Computed values

Task: estimate the r2SCAN+rVV10 result for the etch step (*Si)3Si• + XeF2(g) → (*Si)3SiF + XeF(g) (the dangling bond taking F from XeF2) on H/Si(111) at a coverage of one H on every top-layer Si atom (1.15 nm² cell) (remark: other bonds change too).
Answer: zero-point correction to the reaction energy (from the separated reactants to the separated products) 0.00 eV